Simulation summary

ScIn5O4 (space group P-3m1) | r²SCAN | calculated density 6.47 g cm⁻³ | formation energy ΔE_cp relative to the most competing phases 132 meV/atom | crystal binding energy relative to isolated atoms 4.34 eV per atom | DOS at E_F 0.19 per eV per atom
ZnNi2GeO5 (space group P21/m) | r2SCAN+U | calculated density 6.20 g cm⁻³ | formation energy ΔE_cp relative to the most competing phases 31 meV/atom
Bi3Ag (space group #64) | r2SCAN+rVV10 | calculated density 10.75 g cm⁻³ | formation energy ΔE_cp relative to the most competing phases 161 meV/atom | crystal binding energy relative to isolated atoms 2.54 eV per atom | DOS at E_F 0.50 per eV per atom
VTi2MgN4 (space group #13), double counting: following, kelvin: 600 | PBEsol+DMFT at 600 K | magnetic-ion contribution to the states at the poorer edge of the DMFT gap (0 if there is no gap or a wide band sets it) 0.00 %
MgB4O7 (space group #40) | r2SCAN+rVV10 | mean atomic volume 7.6 Å3/atom
VTaO3F4 (space group #156) | r²SCAN | net spin moment 0.00 μB per atom
Al2ScYO3N2 (space group #63) | r²SCAN | E_form -2.68 eV per atom
Ni5N (space group #87), (3 1 0)-oriented surface, nonmagnetic calculation | r²SCAN | electron work function 4.86 eV
RuBa3O5 (space group #58) | r²SCAN | E_form -2.41 eV per atom
MnLiO2 (space group #88) | r2SCAN+U | largest altermagnetic band splitting 0.48 eV | mean altermagnetic spin-splitting energy ⟨ΔE⟩ 0.157 eV | energy by which the lowest altermagnetic ordering is favored over its best non-AM competitor 3.8 meV per magnetic atom
zincite (ZnO) | the RPA on two polymorphs | RPA correction to the energy relative to the starting structure 0.0 meV/atom | RPA relative energy (starting structure as zero) 0.0 meV/atom
BiSr4SbTe (space group #24) | r2SCAN+rVV10 | bulk modulus K 35 GPa
Al3Cu5F24 (space group #10) | r2SCAN+U | calculated density 2.99 g cm⁻³ | formation energy ΔE_cp relative to the most competing phases 32 meV/atom
Mg3Mn2N4 (space group C2/m) | HSE | mean atomic volume 10.8 Å3/atom
Ga2CdTe4 (space group #113) | r²SCAN | calculated density 5.55 g cm⁻³ | crystal binding energy relative to isolated atoms 2.70 eV per atom [measured: Ga2CdTe4 (thiogallate type, I-4): density = 5.63 g/cm³ (directly measured density)]
Heusler InPt2Sc | r²SCAN | shear modulus 27.5 GPa | elastic modulus (E) 78 GPa
PdTe2 (space group R-3m) | r²SCAN | net spin moment 0.00 μB per atom
Li2VPO4F2 (space group #33) | r2SCAN+U | calculated density 3.16 g cm⁻³ | formation energy ΔE_cp relative to the most competing phases 25 meV/atom
AlF3 (space group #182) | r²SCAN | calculated density 3.59 g cm⁻³ | formation energy ΔE_cp relative to the most competing phases 51 meV/atom | crystal binding energy relative to isolated atoms 5.38 eV per atom [measured: AlF3 (R-3c): cohesive energy = 2067.5 kJ/mol (298.15 K, enthalpy of atomisation at 298 K); AlF3 (trigonal, R-3c): density = 3.1 g/cm³]
BiGeNbSe6 (space group #162) | r2SCAN+rVV10 | net spin moment 0.00 μB per atom
Sb2O5 (space group #15), (1 0 0)-oriented surface | r²SCAN | surface energy per unit area 0.97 J m-2
CuLiTe (space group #216) | HSE | calculated band-gap energy 1.98 eV
Pd3CoFeGe3 (space group #162), double counting: fixed, bands: r2scan, kelvin: 600 | r2SCAN+DMFT at 600 K with a fixed double counting, paramagnetic | DMFT bandgap E_g in the PM phase 0.0 eV | largest PM-state long-lived site magnetic moment along one axis calculated with DMFT 1.67 Bohr magnetons | maximum DMFT instantaneous local moment √⟨m_z²⟩ 2.18 Bohr magnetons
FeCoO3 (space group #161) | a study of an altermagnet's splitting in HSE06 (with r2SCAN's k-mesh correction) (remark: from a coarse k-mesh) | average altermagnetic spin splitting (HSE06) 0.027 eV